Computed values

r2SCAN gives double perovskite Ba2YBiO6 (Fm-3m) a magnetization M of 0.00 μB/atom.